First-principles data

r²SCAN gives intermetallic NiCuZn₂(101) surface (Pmmn) (non-spin-polarized) a work function of 4.53 eV.
PBEsol predicts that intermetallic ZrPt₅Al(001) surface (P4/mmm) has a work function of 4.57 eV.
r²SCAN+rVV10 predicts that intermetallic OsIr₂(112̄1) surface (P3₁12) has a work function of 5.52 eV.
r²SCAN predicts that the (101) surface of LaCu2Si2 (I4/mmm) has a work function of 2.51 eV.
r²SCAN predicts that the (100) surface of zirconium titanium nitride ZrTi₂N (Cmmm) has a work function of 4.17 eV.
r²SCAN gives the (151) surface of ScNb2Al3 (Cmmm) a work function of 4.00 eV.
r²SCAN predicts that intermetallic NiPd₃(022̄1) surface (P3̄m1) has a work function of 5.02 eV.
r²SCAN+rVV10 gives the (105) surface of barium iridium arsenide BaIr₂As₂ (I4/mmm) a work function of 3.12 eV.
r²SCAN predicts that intermetallic TiNbTc(112̄0) surface (P3m1) has a work function of 4.32 eV.
LDA predicts that the (113) surface of vanadium ruthenium silicide V₃RuSi₈ (P4/mmm) has a work function of 4.70 eV.
r²SCAN predicts that the (201) surface of Zr6RuO (P-1) has a work function of 3.95 eV.
r²SCAN predicts that B₂Ba₂N₂PdRh(001) surface (P4̄m2) has a work function of 1.23 eV.
r²SCAN+rVV10 predicts that AsCs₄F₃(101) surface (Cmcm) has a work function of 1.12 eV.
PBEsol predicts that intermetallic Hf₂In₄Sn(310) surface (P4/mbm) has a work function of 4.13 eV.
r²SCAN gives the (101̄2) surface of hafnium antimonide Hf₅Sb₃ (P6₃/mcm) a work function of 3.93 eV.
r²SCAN predicts that the (100) surface of zirconium nitride Zr₂N (Fd3̄m) has a work function of 3.37 eV.
r²SCAN+rVV10 gives the (112) surface of WCoP (Pnma) (no spin) a work function of 4.92 eV.
PBEsol gives the (112) surface of nickel copper silicide Ni₂CuSi (I4/mmm) (non-spin-polarized) a work function of 5.06 eV.
r²SCAN predicts that intermetallic Rh₂ZnAl(210) surface (Fm3̄m) has a work function of 4.33 eV.
r²SCAN gives intermetallic Ir₂Ga(111) surface (P2/m) a work function of 5.09 eV.
r²SCAN predicts that the (101) surface of hafnium nickel boride HfNiB (Pnma) (non-spin-polarized) has a work function of 3.33 eV.
PBEsol gives B₂C₂Mg(001) surface (P222₁) a work function of 3.33 eV.
r²SCAN gives the (012) surface of Ca2PtSi3 (Fmmm) a work function of 3.85 eV.
r²SCAN gives the (213) surface of niobium silicide Nb₅Si₃ (I4/mcm) a work function of 4.13 eV.